Computed values

According to PET-MAD-S 1.6 (machine-learned potential), monoclinic MgCd₂TeS₂ [Cc] has a polycrystalline shear modulus in the Voigt-Reuss-Hill approximation of 16.59 GPa, a modulus of elasticity (Hill average) of 44.85 GPa, a frequency of the highest optical mode at Γ in the computed cell of 328.7 cm⁻¹, an enthalpy of mixing ΔH_mix from the Imm2 end members MgCd₂S₃ and MgCd₂Te₃ of 20.32 meV per atom, an isotropic Poisson ratio (VRH) of 0.351 and a vL (polycrystal) of 4.030 km s⁻¹. At the rev-vdW-DF2 level, orthorhombic IrPtGe₂ [Pmn2₁] shows a DOS near EF (about ±0.4 eV) of 0.186 states/eV per atom. According to optB88-vdW, CuPt-ordered GaAlAs₂ (remark: doubtful: it includes the strain energy of another functional's geometry) has a formation enthalpy of -0.45 eV atom⁻¹. According to r²SCAN, trigonal MgZnSSe(112̄0) [P3m1] (6.0 Å film) has a computed minimum direct band gap of 3.266 eV. At the PBEsol level, Tl2Ga2SeTe2S [Pm] (remark: doubtful: the gap is so narrow that the bands may be inverted) shows an electron effective mass of 0.43 m_e. At the WC level, cubic IrCoAl₂(110) [Fm3̄m] (8.3 Å film) (remark: doubtful: it includes the strain energy of another functional's geometry) shows a specific surface energy of 2.20 J m⁻². At the PBEsol level, Seᵢ (q = 0) in trigonal Zn₂SeTe [P3m1] (under +3% of biaxial strain in the (0001) plane, 36-atom cell) shows a computed maximum gap around the Fermi energy of 0.564 eV and a computed electronic gap between occupied and empty levels of 0.564 eV. As measured, undoped ZnSe0.5Te0.5 (alloy, F-43m) has a band gap of 2.12 eV. According to PBE, trigonal NaBiTeSe [P3m1] has a lattice parameter a of 5.178 angstrom and a c-axis lattice parameter of 13.39 angstrom.